Calculations on TiCl4 adsorbed on a full inhibitor layer of acetic acid (bound by AcOH + NH2* → C2H3O2* + NH3; 4.3 per nm²), less one molecule per cell, on amorphous Si₃N₄, surface groups: 4.3 NH₂/nm² + 4.3 NH/nm² (1.16 nm² cell) with optB88-vdW//r2SCAN+rVV10 (remark: not checked against measurements; one patch of a glass that a learned potential made; the slab has a lower form) yield an energy of molecular adsorption, with negative values meaning bound of -1.40 eV.
With rev-vdW-DF2, we obtain for the reaction TiI4* → TiI3* + I* on Si-terminated TiSi(210) (axes b < c < a) (remark: this method missed its lab check) a forward barrier E_a,fwd, referenced to the adsorbed reactant of 0.02 eV and an E_TS relative to the gas-phase reactant of -3.10 eV.